DFT results

1. MoO2Cl2 adsorbed on TiN(111), with a full layer of O in the places of the next N, coverage 1.08 per nm², intact: rev-vdW-DF2 (remark: an idealized termination; a bond of the surface opens) shortest O(adsorbate)-Ti(surface) bond length 1.87 Å